Calculated properties

O-doped Σ9 (114)[11̄0] symmetric tilt grain boundary of fcc Cu, 1 solute atom per 1.08 nm²; DFT-PBEsol (remark: the same calculation in r2SCAN missed its lab check); impurity segregation energy at the preferred site with respect to an interstitial position in bulk Cu (negative = exothermic) -0.71 eV